Computed values

Crystal; Case; Theory; Remark; Result
gas-phase reaction CoCp2 + C6H5OH → Co(OC6H5)Cp + CpH; "second reactant: a molecular model of a phenolic hydroxyl; surface modeled: an oxidised carbon mask, or a resist"; transition-state theory with Eckart tunneling on PW6B95-D3(BJ)//ωB97X-D3(BJ); "not checked against measurements; needs a change of spin, so may be far slower; another path, which needs no crossing of spins, may set the rate"; "log10 k at 100 °C (quartet path, high-pressure limit, k in cm³ molecule⁻¹ s⁻¹) -24.1; log10 k at 200 °C (quartet path, high-pressure limit, k in cm³ molecule⁻¹ s⁻¹) -22.0; log10 k at 300 °C (quartet path, high-pressure limit, k in cm³ molecule⁻¹ s⁻¹) -20.7; log10 k at 400 °C (quartet path, high-pressure limit, k in cm³ molecule⁻¹ s⁻¹) -19.7"
gas-phase reaction AlH2(CH3) + H2 → AlH3 + CH4; -; transition-state theory with Eckart tunneling on ωB97M-V//ωB97X-D3(BJ); this method missed its lab check on rates; "common logarithm of the high-pressure limiting rate coefficient in cm³ molecule⁻¹ s⁻¹ at 100 °C -27.6; common logarithm of the high-pressure limiting rate coefficient in cm³ molecule⁻¹ s⁻¹ at 200 °C -24.5; common logarithm of the high-pressure limiting rate coefficient in cm³ molecule⁻¹ s⁻¹ at 300 °C -22.4; common logarithm of the high-pressure limiting rate coefficient in cm³ molecule⁻¹ s⁻¹ at 400 °C -20.9"